| Compound | Space group | Theory | Remark | Direct-transition absorption onset at α = 1 × 10⁴ cm⁻¹ [eV] | Calculated E_onset − Eg [eV] | Direct-transition absorption onset at α = 10 × 10⁴ cm⁻¹ [eV] | Absorption coefficient at 589 nm from direct transitions [per μm] | Ideal solar cell efficiency for a 0.5 μm thick absorber with direct absorption only [%] |
|---|---|---|---|---|---|---|---|---|
| Nb2NiO9Sr3 | P-3m1 | r2SCAN+U shifted to the HSE06 gap | - | 4.49 | 0.41 | 5.05 | 0.00 | 0.0 |
| AsBaBiO6 | P312 | r2SCAN shifted to the HSE06 gap | - | 3.63 | 0.44 | 4.04 | 0.00 | 1.2 |
| P2TeO6F2 | P-3 | r2SCAN shifted to the HSE06 gap + spin-orbit coupling | - | 4.69 | 0.00 | 4.78 | 0.00 | 0.0 |
| BiHfO6Sb | P-31c | r2SCAN shifted to the HSE06 gap | - | 3.79 | 0.30 | 4.66 | 0.00 | 0.7 |
| γ-CuMoO4 | P-1 | r2SCAN shifted to the HSE06 gap | - | 3.43 | 0.03 | 3.84 | 0.00 | 1.5 |
| Br4Cl2K2Re | C2/m | r2SCAN+rVV10 shifted to the HSE06 gap | - | 3.08 | 0.40 | 3.19 | 0.00 | 2.7 |
| F6GeK2 | P-3m1 | r2SCAN shifted to the HSE06 gap | - | 9.07 | 0.33 | 9.50 | 0.00 | 0.0 |
| C26H36MnN2O14 | P-1 | r2SCAN+rVV10 shifted to the HSE06 gap | - | 5.50 | 1.48 | 5.59 | 0.00 | 0.0 |
| O6Sc3Y | P21/m | r2SCAN shifted to the HSE06 gap | - | 5.03 | 0.76 | 5.84 | 0.00 | 0.0 |
| V2O3(SO4)2 | P21/c | r2SCAN shifted to the HSE06 gap | - | 3.84 | 0.03 | 3.98 | 0.00 | 0.2 |
| C2H8Cl2MnN4O2 | Iba2 | r2SCAN+rVV10 shifted to the HSE06 gap | - | 5.73 | 0.06 | 7.37 | 0.00 | 0.0 |
| Ba2CaMg2O16Si4Sr3 | Pm | r2SCAN shifted to the HSE06 gap | - | 6.91 | 0.26 | 7.42 | 0.00 | 0.0 |
| RbLi3S2 | C2/m | r2SCAN shifted to the HSE06 gap | - | 4.22 | 0.08 | 4.98 | 0.00 | 0.0 |
| Br5GeMnRb | C2/c | r2SCAN+U+rVV10 shifted to the HSE06 gap | - | 3.33 | 0.16 | 3.34 | 0.00 | 2.0 |
| H6O10Rb2STe | P21/c | r2SCAN shifted to the HSE06 gap | - | 5.88 | 0.39 | 7.05 | 0.00 | 0.0 |
| MnBC5O5Cl2 | Fdd2 | r2SCAN+U+rVV10 shifted to the HSE06 gap | - | 5.03 | 0.06 | 5.11 | 0.00 | 0.0 |
| C6H6As2Cl4N2 | P-1 | r2SCAN+rVV10 shifted to the HSE06 gap | - | 3.91 | 0.13 | 4.29 | 0.00 | 0.1 |
| F6KRu | R-3m | r2SCAN shifted to the HSE06 gap | - | 3.90 | 0.00 | 3.93 | 0.00 | 0.1 |
| C17H14CoN2O4 | P-1 | r2SCAN+rVV10 shifted to the HSE06 gap | - | 3.23 | 0.01 | 4.58 | 0.00 | 2.5 |
| Rb2Al2O(OH)6 | Aea2 | r2SCAN shifted to the HSE06 gap | - | 6.78 | 0.48 | 7.67 | 0.00 | 0.0 |
| I4LiO12Tl | P-1 | r2SCAN+rVV10 shifted to the HSE06 gap | - | 3.82 | 0.10 | 4.32 | 0.00 | 0.3 |
| Dy2K3O6Y | C2/m | r2SCAN shifted to the HSE06 gap | 4f levels left out | 5.78 | 0.22 | 5.92 | 0.00 | 0.0 |
| CuH4LiRb2 | Fddd | r2SCAN shifted to the HSE06 gap | - | 3.33 | 0.15 | 4.03 | 0.00 | 2.1 |
| anapaite (Ca2Fe(PO4)2·4H2O) | - | r2SCAN+U shifted to the HSE06 gap | - | 6.18 | 1.73 | 7.84 | 0.00 | 0.0 |
| C8H12Cl2N2O2 | P-1 | r2SCAN+rVV10 shifted to the HSE06 gap | - | 5.12 | 0.01 | 5.13 | 0.00 | 0.0 |
| LiMg2NpO6 | R3 | r2SCAN shifted to the HSE06 gap + spin-orbit coupling | - | 2.80 | 0.01 | 4.12 | 0.00 | 6.7 |
| YAsO3 | P21/m | r2SCAN shifted to the HSE06 gap | - | 3.92 | 0.19 | 4.52 | 0.00 | 0.1 |
| Cl6IrK2Li | P-3m1 | r2SCAN+rVV10 shifted to the HSE06 gap | - | 3.74 | 0.32 | 5.49 | 0.00 | 0.6 |
| C12H28B10Si2 | C2/m | r2SCAN+rVV10 shifted to the HSE06 gap | - | 5.44 | 0.02 | 5.47 | 0.00 | 0.0 |
| Br3CuK2 | Pnma | r2SCAN+rVV10 shifted to the HSE06 gap | - | 3.78 | 0.05 | 4.68 | 0.00 | 0.3 |
| NbO4Sb | Pnna | r2SCAN shifted to the HSE06 gap | - | 3.81 | 0.25 | 4.05 | 0.00 | 0.3 |
| C6H18Cl3InO3S3 | P-1 | r2SCAN+rVV10 shifted to the HSE06 gap | - | 5.61 | 0.06 | 6.38 | 0.00 | 0.0 |